compound	symmetry	theory	formation energy from the elements [eV/atom]
Ta2MoC2Si	I4mm	MS0	0.00